Q: What does rVV10 give for C40H24S2 (space group #2) (at a pressure of 3 GPa)?
A: The longest distance from C to its first shell of neighbours is 1.485 Å and the change in volume is -12.51 %.

Task: estimate the r2SCAN result for Si2C3 (space group #12) (+2% [100] uniaxial strain).
Answer: longest distance from C to its first shell of neighbours 1.944 Å and mean transverse strain -0.269 %